Computed values

PBEsol on r2SCAN+rVV10 geometries run on a free-standing (001) film of 6 cation layers cut from antipolar orthorhombic (Pbca) HfO2, indexed on a 10.0 × 5.2 × 5.0 Å cell, bare, doped with 2 N for O and 1 O vacancy per 52 Å² cell, dopants in the second cation layer (remark: not checked against measurements; includes a move of the O vacancy to the surface) finished: ΔE_sol (reactant NH3, product H2O) = 2.361 eV per N, change in the vacuum level difference across the slab relative to the undoped slab (surface closer to the dopants minus surface farther away) = -0.09 eV